r²SCAN+U gives monoclinic Ba2MnSi2O7 [C2/c] a ΔHf of -3.13 eV per atom.